Compound  Space group  System  measured  Theory  Remark  Result
TiNbGe₂  Amm2, #38  (100)-plane biaxial strain: -0.75%  -  r2SCAN+SOC  -  N(EF) 0.377 states/eV per atom; Fermi-surface average of vF 6.757 10⁵ m/s
CsLi2Sb  Fm-3m  -  -  DFT-PBEsol  without LO-TO splitting  highest phonon wavenumber at q = 0 (without LO–TO splitting) 208 cm^-1
GaBAsSb  Pmm2, #25  -  -  DFT-PBEsol  -  B0 81 GPa
anti-K2NiF4-type Sr₄Sb₂O  -  +2.25% [100]/[001] shear strain  -  mBJ  -  theoretical direct band gap 1.556 eV
NaCl-type LaSe  -  -  -  DFT-PBEsol  -  DOS within ~0.2 eV of EF 0.577 states/eV per atom; Fermi-surface average of vF 7.115 10⁵ m/s; Drude plasma energy ħω_p averaged over directions 5.621 eV; orientationally averaged ρλ figure of merit 11.66 10⁻¹⁶ Ω m²
SnSi3C4  P-43m  -0.8% uniaxial strain along [111]  -  DFT-r2SCAN  -  electron effective mass 0.51 m_e
EuBi₃  P4/mmm, #123  cell parameters taken from EuSn₃  -  DFT (LDA)  -  DOS within ~0.4 eV of EF 0.532 states/eV per atom; largest local spin magnetic moment μ_spin 7.005 μB
CaCdAsCl  P-6m2, #187  -  -  PW91  -  volume 29.3 A^3/atom
LiBaP  P-62m, #189  -  -  DFT-HSE06  -  theoretical direct band gap 1.395 eV
HfWSe₂Te₂  -  nanosheet  -  DFT-PBE  doubtful  workfunction 4.79 eV
Hf2TiCrN4  P2/m  -1.5% biaxial strain in the (100) plane  -  DFT-PBE  -  volume 10.3 A^3/atom
ZrS₂  -  nanosheet, +1.5% uniaxial strain along the shortest lattice vector, other dimensions fixed  -  DFT-PBE  -  ⟨dNN⟩ 2.572 Å; thickness t measured between outermost atomic centres 2.873 Å; shortest Zr–X distance (X in the first shell) 2.572 Å; longest Zr bond length in the first coordination shell 2.584 Å
CuPdNiGa  F-43m, #216  at 2.5 gigapascals  -  DFT-PBE  -  theoretical VBM–CBM gap 0.00 eV
Sr₂MnCoO₆  P4/mmm, #123  +3.6% [100]/[001] shear strain  -  DFT-PBE  -  DOS within ~0.2 eV of EF 0.605 states/eV per atom; spin polarisation near the Fermi level 3.04 %; largest local spin magnetic moment μ_spin 2.544 μB; E_strained − E_unstrained 4.555 meV/atom; shear stress 3.578 GPa
alpha-Zr  P6₃/mmc, #194  (10-10)-plane biaxial strain: +3%  -  MACE-MPA-0 (machine-learned potential)  without LO-TO splitting  highest phonon wavenumber at q = 0 (without LO–TO splitting) 85 cm^-1
Mn₂Au₃Ni₃  P-4m2, #115  cell parameters taken from Mn₂Pd₃Ni₃  -  DFT-PBE  doubtful  DOS within ~0.2 eV of EF 0.278 states/eV per atom; spin polarisation near the Fermi level 25.30 %
ZrTiN  Cmmm, #65  -2% uniaxial deformation along [010]  -  PET-OMAD-S (machine-learned potential)  -  E_strained − E_unstrained 5.386 meV/atom; stress along the uniaxial loading direction (positive for tension) -6.436 GPa
Sr₂EuAu₈Sn₃  Pnnm, #58  -  -  PBE+U  -  formation energy per atom -0.56 eV per atom
YScN₂  P4/mmm, #123  -  -  MACE-MPA-0 (machine-learned potential)  without LO-TO splitting  highest phonon wavenumber at q = 0 (without LO–TO splitting) 518 cm^-1
Ni₃Pb₂S₂  R-3m, #166  -  a = 5.576, c = 13.658 Å (β, shandite, 298 K, natural specimen, X-ray diffraction), density = 8.867 g/cm³ (β, shandite, X-ray)  DFT-r2SCAN  -  cell parameter a 5.627 Å; lattice constant c 13.61 Å; volumetric mass density 8.736 g/cc; ⟨dNN⟩ 2.348 Å; shortest S–X distance (X in the first shell) 2.167 Å; longest S bond length in the first coordination shell 2.167 Å
TiWB₃  Cmcm, #63  -  -  DFT-PBEsol  -  volume 9.2 A^3/atom
PbSnO₃  Amm2, #38  +2.25% (010) biaxial strain, out-of-plane dimension fixed  -  PET-MAD-S 1.6 (machine-learned potential)  -  lowest optical phonon frequency at Γ (imaginary shown as negative) -70.67 cm^-1
L12 Ni₃Fe  -  -  ordered moment = 2.99 μB (Cu3Au type, for Fe, ordered state)  DFT-r2SCAN  -  DOS within ~0.2 eV of EF 0.598 states/eV per atom; Fermi-surface average of vF 3.807 10⁵ m/s; spin polarisation near the Fermi level -56.52 %; largest local spin magnetic moment μ_spin 3.167 μB
NaCl-type RbBr  -  -  formation enthalpy = -389 kJ/mol (298 K)  LAK  -  formation energy per atom -2.13 eV per atom